DFT results

r²SCAN predicts that an O atom (bonded to 1 In, 1 Ga and 1 Zn; 3.99 Å from the defect) at an O vacancy holding two H (charge 0; as two H on metals; the missing O was bonded to 2 In, 1 Ga and 1 Zn; nearest metals In at 2.1 Å, Zn at 2.2 Å, Ga at 2.3 Å, In at 2.6 Å and Zn at 3.0 Å) in amorphous InGaZnO4 (remark: such values missed their lab check; a learned potential made the glass) has a C_Q(¹⁷O) of 4.30 MHz and an electric field gradient asymmetry parameter of 0.76.